First-principles data

Compound & Space group & Case & Functional & Remark & Result \\
\hline
Ca2Mo3O8 & P6_3mc & - & r2SCAN+U and HSE06 & signs depend on the cell's orientation & piezoelectric stress coefficient (e15) 0.23 C/m²; piezoelectric stress coefficient (e31) 0.18 C/m²; piezoelectric stress coefficient (e33) -0.33 C/m² \\
BaIn2P2 & P63/mmc & at 300 K & r2SCAN+rVV10 & - & frequency below which heat is carried (50%) 47 cm-1; frequency below which heat is carried (90%) 106 cm-1 \\